{"compound": "α-cristobalite SiO₂(101) with 4.9 single Si-OH groups per nm²", "system": "reaction O-AlEt2* → O-Al(CH2CH2)* + C2H6 (hydrogen transfer between ligands; following O-H* + AlEt3 → O-AlEt2* + C2H6; the grafted Al is bonded to one O and one OH of the surface), A = 1.63 nm² per surface cell", "method": "rev-vdW-DF2//r²SCAN+rVV10", "remark": "not checked against measurements; a lower path may exist", "Ea [eV]": 2.94, "reverse barrier from the adsorbed products [eV]": 1.41}
{"compound": "amorphous InGaZnO₄ generated with a cooling rate of 270 K/ps", "system": "O atom (neighbours Zn at 1.90 Å (which has 5 O), Zn at 1.95 Å (4 O), Ga at 2.03 Å (6 O), In at 2.14 Å (6 O); 2.55 Å from the defect) at interstitial H (charge -1; as H on metal; nearest metals In at 1.8 Å, Zn at 2.0 Å, Zn at 2.5 Å, Ga at 3.2 Å and Zn at 3.2 Å)", "method": "LAK ΔSCF on r²SCAN geometries", "remark": "not checked against measurements; a learned potential made the glass; usually not the lowest form at this charge; includes a lasting rearrangement of the glass; without the cell's charged background, about 0.2 eV higher per unit of positive charge", "O 1s binding energy relative to the average for oxygen in the defect-free film [eV]": -0.92}
{"compound": "amorphous HfO₂ with 6.7 OH/nm²", "system": "(cyclopentadienyl)tris(dimethylamido)hafnium adsorbed on a full inhibitor layer of iodoethane (bound by EtI → C2H5* + I*; 1.7 per nm²), A = 1.19 nm² per cell", "method": "transition-state theory on rev-vdW-DF2//r²SCAN+rVV10", "remark": "not checked against measurements; one patch of a glass that a learned potential made; with estimated vibrations", "Arrhenius Ea for molecular desorption at 250 °C [eV]": 0.82, "log10 of the first-order rate constant for molecular desorption in s⁻¹ at 150 °C": 9.4, "log10 of the first-order rate constant for molecular desorption in s⁻¹ at 250 °C": 11.2, "log10 of the first-order rate constant for molecular desorption in s⁻¹ at 350 °C": 12.5}
{"compound": "WSi₂(112) surface reaction WCl₅* → WCl₄* + Cl* (tetragonal structure, Si-terminated slab, 14.5 at./nm² of preadsorbed Si)", "system": "in-plane cell area 1.24 nm²", "method": "RPBE//rev-vdW-DF2", "remark": "the search may have missed a lower arrangement of the layer", "activation energy (Ea) relative to the adsorbed reactant state [eV]": 0.03, "TS energy vs. gas-phase reactant [eV]": -1.19, "change in apparent activation energy relative to the clean surface, both measured from the gas phase [eV]": 0.16}
{"compound": "gas-phase reaction between GeCl₄ and SiH₃ yielding GeCl₃ and SiH₃Cl by abstraction", "method": "ωB97X-D3(BJ)", "length of the first reactant's germanium–chlorine bond undergoing reaction [Å]": 2.11, "Ge-Cl Mayer BO (reacting bond, reactant 1)": 1.12, "Hirshfeld stockholder charge of the first reactant's germanium atom [e]": 0.42}
{"compound": "bare GaN(10-10)", "system": "etch step CHF3(g) → CF2 (near the surface, with no covalent bond to it) + F (on 1 Ga) + H (on 1 N) (CHF3 breaking its C-F bond), 0.99 nm² cell", "method": "HSE06-D3(BJ)//r²SCAN+rVV10", "remark": "not checked against measurements", "activation energy Ea with respect to the adsorbed reactant state [eV]": 0.75, "transition-state energy minus the sum of the isolated reactant energies [eV]": 0.26, "reverse barrier height [eV]": 0.32, "effective barrier (largest energy rise from an earlier to a later state along the pathway) [eV]": 0.75}
{"compound": "Ge_Zn-H complex near the a-Al₂O₃/a-InGaZn₄O₇ interface", "system": "distance from interface 1 into the amorphous InGaZn₄O₇: 2.3 Å", "method": "r²SCAN", "remark": "one site in one model; one charge is only metastable; the glass itself may hold the carrier; includes a wider rearrangement of the stack; its depth differs with its charge; the same calculation in HSE06 missed its lab check", "thermodynamic charge-state transition energy (+3/+2) measured from the valence band top of amorphous InGaZn₄O₇ [eV]": 2.07, "thermodynamic charge-state transition energy (+3/+1) measured from the valence band top of amorphous InGaZn₄O₇ [eV]": 1.35}
{"compound": "gas-phase dissociative electron attachment e⁻ + ZrMeCl3 → ZrMeCl2⁻ + Cl", "method": "B2GP-PLYP-D3(BJ)//ωB97X-D3(BJ)", "remark": "not checked against measurements; a ground state's spin is unsure", "thermochemical onset at 0 K [eV]": 4.10}
{"compound": "zinc-blende InP", "space_group": "F4̄3m", "system": "Ir(In) center, net spin moment: 2 μB for charge 0, 3 μB for charge -1", "method": "DD-r²SCAN", "remark": "the spin is unsure; such barriers missed their lab check, and real ones can be far lower", "ΔEb for electron capture, q = 0 (classical, from potential energy curves along the configuration coordinate) [eV]": 0.10, "Marcus activation energy for electron capture by the defect in charge state 0 [eV]": 0.10, "Marcus hole-capture barrier, q = -1 [eV]": 1.20}
{"compound": "ZrO₂ glass", "system": "one Ar atom, lowest-energy interstitial site of one cell, centre 2.13 Å from the nearest pristine host atom, shortest contact with the host Ar···O 2.62 Å", "method": "r²SCAN+rVV10", "remark": "not checked against measurements; a learned potential made the glass", "insertion energy (from the gas phase, negative when bound) [eV]": 1.31, "zero-point vibrational energy (ZPVE) correction to the solution energy [eV]": 0.04}
{"compound": "reaction of H₂O with Si(OH)(PH₂)(SiH₃)₂ in water to give Si(OH)₂(PH₂)(SiH₃) and SiH₄", "system": "purely implicit solvation in pure water, undissociated molecules at 1 M", "method": "DLPNO-CCSD(T)/CBS//B3LYP-D4 plus ωB97M-V/SMD solvation", "remark": "checked against only a few measurements", "reaction free energy at 25 °C [kJ/mol]": -100.8}
{"compound": "reaction of the F⁻ anion with the silicon nitride model compound Si(NH₂)F₂-NH₂ to break the Si–N bond under aqueous conditions", "system": "3 additional explicit water molecules, 1 M etchant, associative mechanism", "method": "PBE0-D3(BJ)/SMD//B3LYP-D4", "remark": "this method missed its lab check; ωB97M-V's Si-N barriers are far below those from measured etch rates", "activation free energy at 25 °C (largest rise from the reactants or any earlier minimum) [kJ/mol]": 53.8, "log10 of the Eyring rate constant per bond (s⁻¹) at 25 °C and 1 M etchant": 3.4}
{"compound": "Mo(110) with 3.6 F per nm² on its terrace", "system": "etch step *MoOF + *F → MoOF2(g) (the Mo is an adatom, and takes F from the terrace), 1.12 nm² cell", "method": "r²SCAN+rVV10", "remark": "not checked against measurements", "energy of reaction to the adsorbed products, desorption energy not included [eV]": 0.80, "reaction energy to the adsorbed product in its lowest form found [eV]": 0.58}
{"compound": "Ta₃Ca₂Li₂O₁₀", "space_group": "I4/mmm", "system": "crystal structure from r2SCAN", "method": "r²SCAN + spin-orbit coupling", "(ρ₀λ)_a, constant mean free path [×10⁻¹⁶ Ω m²]": 28.6, "product of bulk resistivity and electron mean free path for current along c, with constant mean free path [×10⁻¹⁶ Ω m²]": 1460, "resistivity scaling figure of merit ρλ (constant-λ approximation, from orientation-averaged σ) [×10⁻¹⁶ Ω m²]": 42.5}
{"compound": "Sn₄Au₃Li", "space_group": "P6₃mc", "system": "crystal structure from r2SCAN", "method": "r²SCAN + spin-orbit coupling + Boltzmann transport with a constant relaxation time", "remark": "the same calculation in r2SCAN missed its lab check on Hall coefficients for a constant mean free path; so anisotropic that a polycrystal's value can lie far from the mean", "ordinary low-field Hall coefficient RH for B ∥ a at 295 K (negative for electrons) [×10⁻¹⁰ m³/C]": 2.08, "ordinary part of the weak-field Hall coefficient at 295 K for H//c (RH < 0 if electron-like) [×10⁻¹⁰ m³/C]": 4.79, "direction-averaged initial slope dρ_H/dB of the ordinary Hall resistivity at 295 K (negative if electron-like) [×10⁻¹⁰ m³/C]": 2.98}
{"compound": "HfSiO₄", "space_group": "I4₁/amd", "system": "Ti(Hf) center, charge 0, atom: Si with 4 O at 1.63 to 1.64 Å, 3.6 Å from the defect", "method": "PBEsol ΔSCF on r²SCAN geometries", "remark": "such values missed their lab check; the frozen core may make Si's shifts 10 to 20% too large", "Si 2p XPS chemical shift relative to the defect-free host [eV]": 0.00}